{"compound": "Sc5Sn2Bi", "space_group": "I4/mcm, No. 140", "system": "119Sn Mössbauer spectrum", "method": "DFT-r2SCAN", "isomer shift (IS) at the Sn site relative to CaSnO3 or SnO2 [mm/s]": 1.81, "Sn Mössbauer ΔEQ [mm/s]": -0.85, "principal EFG component Vzz at the Sn site [×10²¹ V/m²]": 9.75, "EFG asymmetry (Sn)": 0.58}
{"compound": "Sc5Ni2Ga5", "space_group": "C2/m, No. 12", "method": "DFT-r2SCAN", "plasma frequency [eV]": 2.51, "r.m.s. Fermi speed [×10⁵ m/s]": 2.41, "ρλ [×10⁻¹⁶ Ω m²]": 20.6, "lowest plasma frequency ωp [eV]": 2.47, "ωp,max [eV]": 2.57, "resistivity scaling figure of merit ρλ for the best axis [×10⁻¹⁶ Ω m²]": 20.1}
{"compound": "EuGa2Sb2O7", "space_group": "R32, No. 155", "method": "DFT-r2SCAN", "Ga–O nearest-neighbor distance [angstrom]": 1.80, "Sb–O nearest-neighbor distance [angstrom]": 1.97, "Eu–O nearest-neighbor distance [angstrom]": 2.55}
{"compound": "CrFeB", "space_group": "P-62m", "method": "DFT-r2SCAN", "maximum spin moment within an atomic sphere [μ_B]": 1.68}
{"compound": "Mn5Co4Ru", "space_group": "P4/mmm, No. 123", "method": "DFT-r2SCAN", "N_3d(EF) of Mn in states/(eV·Mn atom)": 0.56, "N_3d(EF) of Co in states/(eV·Co atom)": 0.60, "N_4d(EF) of Ru in states/(eV·Ru atom)": 0.79}
{"compound": "C5H7N2O3PZn", "space_group": "P21/c", "method": "r2SCAN+rVV10", "electron effective mass along the c axis [m0]": 2.0, "me* along b [m0]": 6.7}
{"compound": "Sc4NIBr4", "space_group": "C2/m, No. 12", "method": "r2SCAN+rVV10", "principal EFG component Vzz at the N site [×10²¹ V/m²]": -2.05, "EFG asymmetry (N)": 0.02, "abs(CQ) for N [MHz]": 1.01, "highest ν_NQR(N) [MHz]": 0.764, "principal EFG component Vzz at the I site [×10²¹ V/m²]": 33.3, "EFG asymmetry (I)": 0.75}
{"compound": "TbBr2Cl", "space_group": "C2/m, No. 12", "method": "r2SCAN+rVV10", "remark": "4f levels left out", "calculated smallest valence-to-conduction band separation at the same k-point [eV]": 4.31}
{"compound": "La3Sb2S", "space_group": "Immm, No. 71", "method": "r2SCAN+rVV10", "average Bader charge of La [e]": 1.59, "average Bader charge of Sb [e]": -1.65, "average Bader charge of S [e]": -1.48}
{"compound": "LaN2", "space_group": "C2/c, No. 15", "method": "DFT-HSE06", "calculated band gap Eg [eV]": 0.00}
{"compound": "YSc2Ru", "space_group": "Immm", "method": "DFT-r2SCAN", "imaginary part of the interband dielectric function at 0.5 eV": 38, "imaginary part of the interband dielectric function at 0.75 eV": 31, "imaginary part of the interband dielectric function at 1 eV": 26, "imaginary part of the interband dielectric function at 1.25 eV": 25, "imaginary part of the interband dielectric function at 1.5 eV": 22, "imaginary part of the interband dielectric function at 2 eV": 14}
{"compound": "PdCu7", "space_group": "Fm-3m", "method": "DFT-r2SCAN", "N_4d(EF) of Pd in states/(eV·Pd atom)": 0.17, "N_3d(EF) of Cu in states/(eV·Cu atom)": 0.093}
{"compound": "BiPdPtO6", "space_group": "P-31c", "method": "DFT-HSE06", "calculated band gap Eg [eV]": 0.00}
{"compound": "AgSb2Te3", "space_group": "Immm, No. 71", "method": "r2SCAN+rVV10", "average volume per atom [Å³/atom]": 28.8}
{"compound": "Ta2NbIn", "space_group": "P4/mmm, No. 123", "method": "DFT-r2SCAN", "Ta–In nearest-neighbor distance [angstrom]": 2.90, "Ta–Nb nearest-neighbor distance [angstrom]": 2.90}
{"compound": "Rb2NaAmBr6", "space_group": "Fm-3m, No. 225", "method": "r2SCAN+rVV10", "formation energy from the elements [eV/atom]": -1.89}